Q: What does r²SCAN give for the (113) facet of monoclinic W3Al8 intermetallic [C2/m]?
A: The work function is 4.5 eV.

Q: What does r²SCAN give for hexagonal tungsten carbide (W3C2) [P6_3/mmc]?
A: The net spin moment is 0.0 μB per atom.

Task: estimate the r2SCAN+U result for tetragonal spinel Cu2GeO4 (remark: not an altermagnet).
Answer: current spin polarization along the optimal direction 0.00 %, largest altermagnetic band splitting 0.00 eV and average AM spin splitting 0.000 eV

Task: estimate the r²SCAN result for triclinic francium tungsten chloride (FrWCl7) [P-1].
Answer: ΔEf -1.3 eV per atom

Q: What does r²SCAN give for tetragonal VZn2 intermetallic [I4/mmm]?
A: The density is 7.28 g/cm3, the crystal binding energy relative to isolated atoms is 2.66 eV per atom and the density of states at the Fermi level is 0.309 per eV per atom.

Task: estimate the r²SCAN result for cubic silver zinc oxide (Ag2ZnO4) [Fd-3m].
Answer: mean atomic volume 12 Å³/atom

Task: estimate the r2SCAN+rVV10 result for orthorhombic ZnAgBSe3 [I2_12_12_1].
Answer: net spin moment 0.0 μB per atom

Task: estimate the r²SCAN result for orthorhombic yttrium niobium oxide (YNb2O6) [Pnma].
Answer: B0 183 GPa

Q: What does r²SCAN give for tetragonal cerium yttrium hydride (Ce2YH6) [I4/mmm]?
A: The mean atomic volume is 13 Å³/atom.

Q: What does r²SCAN give for tetragonal iron palladium zinc phosphide (FePd2ZnP) [P4/nmm]?
A: The ΔEf is -0.4 eV per atom.

Q: What does r²SCAN give for rhombohedral sodium niobium telluride (NaNbTe2) [R-3m]?
A: The mean atomic volume is 27 Å³/atom.

Q: What does r2SCAN+rVV10 give for orthorhombic Cu2O4NF [Fdd2]?
A: The mean atomic volume is 11 Å³/atom.